Computed values

[r²SCAN+rVV10] Ni12ZnSb3 [No. 123]: density of states within about 0.4 eV of the Fermi level = 0.717 states/eV per atom
[PET-OMat-S (machine-learned potential)] PtAu5Ag4 [No. 123]: volume = 17.5 Å³ per atom
[HSE06] NbPtCu, (11-20) film, ca. 9 Å thick, outermost copper exchanged for nickel: work function = 4.56 eV
[SOGGA] PtCu3 [No. 221], lithium-on-copper substitution (Li_{Cu}), substituted fraction x = 1/24: substitution energy = -0.37 eV
[HSE06] ordered Ga0.8Al0.2P0.4Sb0.6 [No. 8] (remark: doubtful: the cell isn't fully relaxed): calculated gap between filled and empty levels = 0.200 eV
[LDA] half-Heusler TiRhSb [No. 216], (110)-oriented surface, 4.3 Å thick film: electron affinity = 4.41 eV
[PBEsol] La2CoPt3Ge4 [C222], Pd substituting for Pt (4-fold site), 1 in 9: substitution energy = 0.26 eV
[r²SCAN+rVV10] Cs4SSe [R-3m], N substituting for S, 1 in 4: net spin moment of the cell = 1 μB, largest spin moment on one atom = 0.971 μB
[HSE06] ordered Sr0.8Ca0.2O [No. 87], (110)-oriented surface, 22.6 Å thick film: surface energy = 0.92 J/m²
[r2SCAN] Ruddlesden-Popper Ba2SnO4, (100)-oriented surface, 6.2 Å thick film: electron affinity = 1.87 eV
[HSE06] LiCl2 [No. 2], (100)-oriented surface, 7.0 Å thick film (remark: doubtful: it includes the strain energy of another functional's geometry): surface energy = 0.06 J/m²
[r2SCAN] CoAg [No. 156]: density of states within about 0.4 eV of the Fermi level = 0.637 states/eV per atom, spin polarisation near the Fermi level = -60.98 %, largest spin moment on one atom = 2.009 μB
[r2SCAN] GeBiTe3 [No. 2], gallium-on-germanium substitution (Ga_{Ge}), substituted fraction x = 1/6: lattice constant a = 4.358 Å, lattice constant b = 6.198 Å, lattice constant c = 12.29 Å, mean distance from the doped site to its 6 nearest neighbours = 3.076 Å, change in volume per atom = 2.015 %
[HSE06] Mn2Cr3GaS8 [No. 166], iron-on-manganese substitution (Fe_{Mn}), substituted fraction x = 1/4: calculated gap between filled and empty levels = 1.461 eV, net spin moment of the cell = 1 μB, largest spin moment on one atom = 4.415 μB
[r²SCAN+rVV10] SrPdF6 [No. 166], (11-20)-oriented surface, 7.3 Å thick film: electron affinity = 6.46 eV
[r²SCAN+rVV10] Yb3Co [No. 62], (100)-oriented surface, 7.1 Å thick film: work function = 2.68 eV